DFT results

compound, space group, system, experiment, functional, remark, result
rock-salt AgCl, Fm-3m, "Mn substituting for Ag, 1 in 16", undoped AgCl (Fm-3m): band gap = 3.2 eV (indirect), r2SCAN, "doubtful: the moment doesn't fit the electron count, so bands are partly filled on this k-mesh", calculated largest E_g near the Fermi energy 1.444 eV; calculated highest occupied to lowest unoccupied eigenvalue gap 0.000 eV
TaSeTe, R3m, "2D sheet, layer count 4", -, PBE+D3(BJ), -, energy of cleavage 0.6 J m⁻²
ordered Ba1.5Sr0.5InTaO6, I4mm, -, -, PBE, -, ρ_calc 7.227 g/cm^3; nearest-neighbor distance averaged over all atoms 2.193 Å; unit-cell edge length a 5.878 Å; c-axis length 17.07 Å; average nearest-neighbor distance around Ba (CN = 12) 2.979 Å; average nearest-neighbor distance around Sr (CN = 12) 2.966 Å
Sr2FeO4, -, "thin (001)-oriented layer, ca. 12 Å thick, in the ordered crystal's own setting, outermost Sr sites occupied by Mg", -, PBEsol, -, work function 4.7 eV
HfO2, P42/nmc, "(100) surface, 10.7 Å film", HfO2 (phase not stated): electron affinity = 2.5 eV, r2SCAN, -, EA 1.7 eV
ScAl2N3, P-3m1, "neutral N vacancy (V_{N}) (next to 1 Al and 4 Sc), supercell of 36 atoms", -, LDA, doubtful, net spin magnetic moment per cell 0.000 Bohr magnetons; largest local spin magnetic moment μ_spin 0.000 Bohr magnetons
CdSnSi2O6, C2/c, -, -, r2SCAN, -, average nearest-neighbor distance around Cd (CN = 6) 2.321 Å
lautite (CuAsS), -, "P on the As site (P_{As}), 25% P substitution", -, rev-vdW-DF2, -, density of states within about 0.4 eV of the Fermi energy 0.119 states/eV per atom
WMoS2Te2, P-6m2, -, -, HSE06, -, calculated highest occupied to lowest unoccupied eigenvalue gap 0.122 eV
TiSi2-type titanium digermanide(100) surface, -, slab thickness = 5.1 Å, -, PBE, -, specific surface energy 0.9 J m⁻²
InGa2Al3P6, Cm, -, -, rev-vdW-DF2, doubtful: it includes the strain energy of another functional's geometry, "energy of mixing ΔE_mix (reference states: GaAlP2 and InAlP2, both in space group R3m) -1.651 meV/atom"
AgCuSn, -, "thin (001)-oriented layer, around 13 angstroms thick, outermost tin swapped out for indium", -, PBEsol, -, density of states within about 0.2 eV of the Fermi energy 0.439 states/eV per atom
SnSi5Ge3C3, Pm, -, -, LDA, doubtful: it includes the strain energy of another functional's geometry, "energy of mixing ΔE_mix (reference states: SnSi5Ge6 and SnSi5C6, both in space group Pm) 263.3 meV/atom"
ordered LiTa0.5Nb0.5O3, R3, -, -, PBE, -, volume 11 Å³/atom
germanium carbide (GeC), Imm2, "2D sheet, layer count 2", -, rev-vdW-DF2, -, nearest-neighbor distance averaged over all atoms 1.850 Å; thickness excluding van der Waals radii 16.06 Å; average interlayer spacing 9.962 Å
LaNiGa2(100) surface, Cmmm, slab thickness = 10.7 Å, -, r2SCAN, doubtful: it includes the strain energy of another functional's geometry, specific surface energy 1.3 J m⁻²